PBEsol run on K2O2 (Cmce) finished: thermal pressure coefficient at room temperature (PBEsol) = 3.02 MPa/K
PBEsol run on LiLuS2 (R-3m) finished: thermal pressure coefficient at room temperature (PBEsol) = 3.26 MPa/K
PBEsol run on LiSr2Mg2N3 (P63/mmc) finished: thermal pressure coefficient at room temperature (PBEsol) = 3.89 MPa/K
PBEsol run on Th2Au2InAl (P-4m2) finished: thermal pressure coefficient at room temperature (PBEsol) = 2.53 MPa/K